Computed values

crystal	symmetry	case	theory	surface energy γ [J/m²]
TaW2	Fmmm	(001) surface, 6.8 Å film	PBEsol	3.62
Mg3Au	P-3c1	(0001) slab, 8.6 Å film	PET-OMat-S (machine-learned potential)	0.76